Ba3SiSe5 (I4/mcm, tetragonal) by r2SCAN+D3(BJ) => electron effective mass 0.51 m_0
MoSSe (P2_1/m, monoclinic), fixed SnSSe cell by rVV10 => minimum optical phonon frequency ω_min at the Γ point (imaginary modes negative) 78.81 cm⁻¹
RbKAgAs (P2_1/m, monoclinic) by PBEsol => G_Hill 10.65 GPa, E_VRH 27.44 GPa, highest Γ-point phonon frequency of the simulation cell 225.5 cm⁻¹, Voigt-Reuss-Hill Poisson ratio ν_VRH 0.288, polycrystalline longitudinal sound velocity 2.920 km/s, transverse elastic wave velocity in the polycrystal 1.594 km/s
CdHgC4N4Se3S (P1, triclinic) by r2SCAN => lattice constant b 8.588 Å, lattice constant c 8.614 Å, mass per unit volume 3.631 g/cm3, average nearest-neighbor distance 1.511 Å
epsilon-Co3N, ε_[0001] = +0.75%, uniaxial by r2SCAN => magnetic moment per atom 0.9 μ_B/atom
Li2HgSiSe4 (I-42m, tetragonal) by HISS => C33 49.25 GPa, C44 18.83 GPa, Voigt-Reuss-Hill Poisson ratio ν_VRH 0.307, polycrystalline longitudinal sound velocity 3.628 km/s, transverse elastic wave velocity in the polycrystal 1.916 km/s, Debye temperature Θ_D from the average sound velocity 222.2 K
NaGaIn2Cl6 (R-3, rhombohedral) by HSE06 => atomic volume 27 A^3/atom
zinc-blende CdSe (F-43m, cubic), ε_[111] = +3%, uniaxial by Stillinger-Weber (force field) => strain energy per atom 6.706 meV atom⁻¹, uniaxial stress σ (positive in tension) 2.593 GPa